Calculated properties

RuRh2Co2Al5 (P2/m) / r2SCAN meta-GGA / E_form -0.9 eV per atom
LaO₃ (#63) / DFT (PBEsol) / E_form -2.2 eV per atom